{"compound": "Nb4N5", "space_group": "I4/m", "system": "(0 0 1)-oriented surface, slab: large", "method": "RPBE", "adsorption energy of CO by RPBE [eV]": -0.67}
{"compound": "Ga2Ni2Ge", "space_group": "P-3m1", "system": "(0001)-oriented surface", "method": "RPBE", "adsorption energy of CO by RPBE [eV]": -0.65}
{"compound": "CoGe2As4", "space_group": "P-3m1", "system": "(0001)-oriented surface", "method": "RPBE", "adsorption energy of CO by RPBE [eV]": -0.01}
{"compound": "LuHf2IrGeAs", "space_group": "Pmmn", "system": "(001) surface, slab: large", "method": "RPBE", "adsorption energy of CO by RPBE [eV]": -0.51}
{"compound": "TmMo6S8", "space_group": "R-3", "system": "(11-20) surface", "method": "RPBE", "adsorption energy of CO by RPBE [eV]": -1.00}
{"compound": "Pd6AsS", "space_group": "Pmc21", "method": "RPBE", "adsorption energy of CO by RPBE [eV]": -1.08}
{"compound": "KBa7Ni9Ru3Zn4GeAs15", "space_group": "Pmm2", "system": "(001) surface, slab: large", "method": "RPBE", "adsorption energy of CO by RPBE [eV]": -0.14}
{"compound": "CuZr4Se4S4", "space_group": "F-43m", "system": "(100) surface", "method": "RPBE", "adsorption energy of CO by RPBE [eV]": -0.42}